formula  symmetry  method  theoretical energy band gap [eV]
BaHfSe2S  Pnma  HSE  1.42